crystal, space group, case, theory, result
NiIrCl6, C2, "-4.5% uniaxial deformation along [100], cell otherwise fixed", LDA, "near-Fermi-level density of states (DOS, window half-width ≈ 0.2 eV) 0.514 states/eV per atom; degree of spin polarisation around E_F 93.15 %; maximum spin magnetic moment on a single atom 0.752 Bohr magnetons; E_strained − E_unstrained 11.68 meV/atom; σ (uniaxial, tension positive) -4.649 GPa"
B2 ZrRu, Pm-3m, -, PBE, "near-Fermi-level density of states (DOS, window half-width ≈ 0.2 eV) 0.298 states/eV per atom"
Ni3Cu3Al2, R-3m, -, PBEsol, "near-Fermi-level density of states (DOS, window half-width ≈ 0.2 eV) 0.518 states/eV per atom"
InBP2, R3m, -, LDA, "near-Fermi-level density of states (DOS, window half-width ≈ 0.2 eV) 0.081 states/eV per atom"
Sc3NiC4, Immm, -, PBEsol, "near-Fermi-level density of states (DOS, window half-width ≈ 0.2 eV) 0.303 states/eV per atom"
CoPdNi2Ge4, Pm, "(001) biaxial strain, ε_∥ = -3.6%, ε_⊥ = 0", PBEsol, "near-Fermi-level density of states (DOS, window half-width ≈ 0.2 eV) 0.300 states/eV per atom; E_strained − E_unstrained 46.29 meV/atom; average in-plane normal stress (+ tensile, − compressive) -16.33 GPa"
ordered In0.5Al0.5Sb, Cm, -, r2SCAN, "near-Fermi-level density of states (DOS, window half-width ≈ 0.2 eV) 0.400 states/eV per atom"
Ni4Zn, R-3m, -2.4% uniaxial strain along [0001], PBE, "near-Fermi-level density of states (DOS, window half-width ≈ 0.2 eV) 1.395 states/eV per atom; degree of spin polarisation around E_F -62.81 %; maximum spin magnetic moment on a single atom 0.618 Bohr magnetons; E_strained − E_unstrained 5.569 meV/atom; σ (uniaxial, tension positive) -6.715 GPa"
tungsten mononitride (WN), P63/mmc, -, vdW-DF-cx, "near-Fermi-level density of states (DOS, window half-width ≈ 0.2 eV) 0.662 states/eV per atom; mean Fermi velocity ⟨v_F⟩ 4.408 10⁵ m/s; energy relative to wurtzite 150.4 meV/atom"
HfZr2Ti2N5, I4/mmm, -, revPBE, "near-Fermi-level density of states (DOS, window half-width ≈ 0.2 eV) 0.408 states/eV per atom"
MoReS4, P-6m2, -, LDA, "near-Fermi-level density of states (DOS, window half-width ≈ 0.2 eV) 0.557 states/eV per atom"
Sn2GeSi, P3m1, +1% uniaxial strain along [0001], PBE, "near-Fermi-level density of states (DOS, window half-width ≈ 0.2 eV) 0.259 states/eV per atom; σ (uniaxial, tension positive) 0.847 GPa"